Calculated properties

We ran GAM on Ca2BiInS5 (space group No. 36) and found that its directionally averaged hole effective mass (harmonic mean) is 0.679 m_0. We ran non-SCC DFTB+LJ (tight binding) on C8H4N2 (space group No. 14) (4.5 GPa) and found that its directionally averaged hole effective mass (harmonic mean) is 2.907 m_0. We ran PBEsol on Pb2Ag2Bi2Se3S3 (space group No. 6) and found that its directionally averaged hole effective mass (harmonic mean) is 0.387 m_0. When CaMg5As4 (space group No. 164) ((0001) plane strained biaxially by +2%) is calculated with PBEsol, the directionally averaged hole effective mass (harmonic mean) is 0.176 m_0, the strain-induced change in total energy is 6.568 meV per atom and the mean in-plane stress σ_∥ (positive = tensile) is 2.334 GPa. When MgHg2Zn3Te6 (space group No. 25) (1 GPa) is calculated with GLLB-SC, the directionally averaged hole effective mass (harmonic mean) is 0.209 m_0. We ran BEEF-vdW on CaSn2Te3 (space group No. 164) ((0001) plane strained biaxially by +2%) and found that its directionally averaged hole effective mass (harmonic mean) is 0.169 m_0, its strain-induced change in total energy is 4.690 meV per atom and its mean in-plane stress σ_∥ (positive = tensile) is 1.077 GPa. We ran PBEsol on NaCuC2 (space group P4/mmm) and found that its directionally averaged hole effective mass (harmonic mean) is 1.585 m_0, its isotropic shear modulus μ (Hill approximation) is 22.75 GPa, its Young's modulus (Voigt–Reuss–Hill average) is 58.63 GPa, its second-order elastic constant C11 is 42.68 GPa and its second-order elastic constant C12 is 14.89 GPa. When Ba3SrFe2O9 (space group P-3m1) is calculated with WC (remark: doubtful), the directionally averaged hole effective mass (harmonic mean) is 1.944 m_0. When HgAl4As4Se (space group No. 160) is calculated with PBEsol, the directionally averaged hole effective mass (harmonic mean) is 0.238 m_0. We ran r2SCAN on CaBeAsH (space group No. 156) (at the lattice parameters of CaBePH) and found that its directionally averaged hole effective mass (harmonic mean) is 0.469 m_0, its isotropic shear modulus μ (Hill approximation) is 66.53 GPa, its Young's modulus (Voigt–Reuss–Hill average) is 159.9 GPa, its second-order elastic constant C11 is 215.6 GPa and its second-order elastic constant C12 is 56.36 GPa. When naphthalene (C10H8) (1.5 GPa) is calculated with rVV10, the directionally averaged hole effective mass (harmonic mean) is 1.909 m_0. We ran GAM on Bi3Se3O2 (space group No. 139) and found that its directionally averaged hole effective mass (harmonic mean) is 0.790 m_0. When Na2NiCrF7 (space group Imma) (-0.5% biaxial strain in the (001) plane) is calculated with PBEsol (remark: doubtful), the directionally averaged hole effective mass (harmonic mean) is 5.996 m_0. When LiH2I (space group No. 11) is calculated with rev-vdW-DF2 (remark: doubtful), the directionally averaged hole effective mass (harmonic mean) is 0.724 m_0. We ran rev-vdW-DF2 on Al7PAs6 (space group No. 160) and found that its directionally averaged hole effective mass (harmonic mean) is 0.267 m_0. When Li2Lu2Pd2SnSi (space group No. 160) (at the lattice parameters of Li2Lu2Pd2SiGe) is calculated with LDA, the directionally averaged hole effective mass (harmonic mean) is 0.254 m_0. We ran GLLB-SC on arsenopyrite-type IrN2 (under uniaxial strain of +0.5% in the [010] direction) and found that its directionally averaged hole effective mass (harmonic mean) is 0.444 m_0. We ran PBEsol on ZnO (space group P63mc) and found that its directionally averaged hole effective mass (harmonic mean) is 0.360 m_0. In the lab, ZnO (wurtzite, P63mc) shows a hole mass of 0.59 m_e. We ran PBEsol on Li7TaO6 (space group No. 146) and found that its directionally averaged hole effective mass (harmonic mean) is 1.168 m_0. We ran r2SCAN on Rh4Sb4SeS3 (space group R3) (-1.5% biaxial strain in the (0001) plane) and found that its directionally averaged hole effective mass (harmonic mean) is 0.385 m_0, its strain-induced change in total energy is 6.892 meV per atom and its mean in-plane stress σ_∥ (positive = tensile) is -3.909 GPa. We ran SG4 on Cu2CdHfSe4 (space group No. 1) (remark: doubtful: the gap is so narrow that the bands may be inverted) and found that its directionally averaged hole effective mass (harmonic mean) is 0.370 m_0. We ran r²SCAN+rVV10 on C6HBr2N3O6 (space group No. 5) and found that its directionally averaged hole effective mass (harmonic mean) is 3.397 m_0. When Sc2BiSbS6 (space group No. 8) is calculated with LDA, the directionally averaged hole effective mass (harmonic mean) is 0.763 m_0. We ran SCAN on Mg2HfGeO6 (space group No. 146) (ε = +3.6% along [0001], all other strain components zero) and found that its directionally averaged hole effective mass (harmonic mean) is 1.534 m_0. We ran PBEsol on AgP3O8 (space group C2/m) (remark: doubtful) and found that its directionally averaged hole effective mass (harmonic mean) is 5.154 m_0. We ran r2SCAN on Cd2Zn3STe4 (space group No. 160) and found that its directionally averaged hole effective mass (harmonic mean) is 0.250 m_0. When Cu2CdSiS2Se2 (space group C2) (+1.5% shear strain between [100] and [010]) is calculated with r²SCAN+D4+SOC, the directionally averaged hole effective mass (harmonic mean) is 0.428 m_0, the strain-induced change in total energy is 0.573 meV per atom and the shearing stress is 0.601 GPa. When SrSnZr2O6 (space group No. 146) is calculated with v2-sregTM, the directionally averaged hole effective mass (harmonic mean) is 1.283 m_0. When La2Zr2O7 (space group C2/m) (+3% biaxial strain in the (001) plane, other dimensions held) is calculated with PBEsol (remark: doubtful), the directionally averaged hole effective mass (harmonic mean) is 1.910 m_0. We ran r2SCAN on cubic perovskite BaTiO3 ((001) plane strained biaxially by -1.6%) (remark: doubtful) and found that its directionally averaged hole effective mass (harmonic mean) is 1.194 m_0 and its strain-induced change in total energy is 7.865 meV per atom. We ran LDA on C22H18O2 (space group No. 2) (1 GPa) (remark: doubtful) and found that its directionally averaged hole effective mass (harmonic mean) is 3.438 m_0. When NaInSe2 (space group No. 122) (at the lattice parameters of NaInS2) is calculated with r²SCAN+rVV10, the directionally averaged hole effective mass (harmonic mean) is 0.512 m_0.